Simulation summary

| compound | space group | case | theory | remark | result |
|---|---|---|---|---|---|
| hexagonal Ru | P6₃/mmc | unsupported (0001) film with a thickness of 1.71 nm, made, thickness: 8 atomic layers, top-side adsorbate: ordered H at 7.9 atoms/nm², temperature: 300 K, transport direction: [11-20] | DFT-r2SCAN | not checked against measurements | ballistic conductance per width 30.3 G₀/nm; ballistic conductance per cross-sectional area 1.38 ×10¹⁵ S/m²; ratio to the bulk's ballistic conductance per area 0.945; ratio to the bulk's conductivity (at the same constant relaxation time) 0.746; ratio to the clean film's ballistic conductance (along the same crystal direction) 0.911 |
| cubic AlIr | Pm-3m | unsupported (100) film with a thickness of 0.45 nm, made, 3 atomic planes, both outermost planes Al, [011] transport at 300 K | PBEsol on rescaled r2SCAN geometries | not checked against measurements | ballistic conductance per width 5.52 G₀/nm; ballistic conductance per cross-sectional area 0.954 ×10¹⁵ S/m²; ratio to the bulk's ballistic conductance per area 2.97; ratio to the bulk's conductivity (at the same constant relaxation time) 1.96 |
| cubic ScAl₃ | Pm-3m | unsupported (100) film with a thickness of 0.61 nm, made, 3-atomic-layer slab, Al termination on both surfaces, ordered H overlayer adsorbed on the upper one at a coverage of 6 atoms/nm², 300 K, current ∥ [011] | PBEsol on rescaled r2SCAN geometries | not checked against measurements | ballistic conductance per width 5.45 G₀/nm; ballistic conductance per cross-sectional area 0.691 ×10¹⁵ S/m²; ratio to the bulk's ballistic conductance per area 1.20; ratio to the bulk's conductivity (at the same constant relaxation time) 0.961; ratio to the clean film's ballistic conductance (along the same crystal direction) 0.978 |
| cubic Rh | Fm-3m | unsupported (111) film with a thickness of 0.66 nm, made, thickness: 3 atomic layers, top-side adsorbate: ordered O at 8 atoms/nm², temperature: 300 K, transport direction: [10-1] | DFT-r2SCAN | not checked against measurements; magnetic here, unlike the bulk, perhaps spuriously; functionals differ widely on its moments | ballistic conductance per width (Fermi level shifted by -0.2 eV) 12.9 G₀/nm; ballistic conductance per width (Fermi level shifted by -0.1 eV) 12.6 G₀/nm; ballistic conductance per width (Fermi level shifted by +0.1 eV) 11.2 G₀/nm; ballistic conductance per width (Fermi level shifted by +0.2 eV) 10.9 G₀/nm |